Ru substituting for Al at the coincidence interface of Al-terminated θ-CuAl2(001) with two sheets of graphene, preferred site, 1 solute/1.08 nm², 3:20 surface cells, twisted by 15°, graphene strained by 3.5% and -0.4% in plane by r2SCAN+rVV10 (remark: an idealized interface, with no sites tried inside the graphene) -> nearest Al neighbor distance of the Ru solute 2.45 Å, nearest Cu neighbor distance of the Ru solute 2.64 Å, Voronoi volume of the Ru solute 14.4 Å³